Formula	System	Functional	Remark	Harmonic wavenumber of the O–H stretching mode [1/cm]	O–H bond distance [Å]	Bader charge of H [e]
interstitial H in amorphous InGaZnO4 (cooled at 3 K/ps)	charge +1, as a hydroxyl whose O is bonded to In at 2.22 Å, In at 2.25 Å, Zn at 2.32 Å, with the next O 1.93 Å from H	r²SCAN	a learned potential made the glass; this method's wavenumbers just missed their lab check	3545	0.976	0.60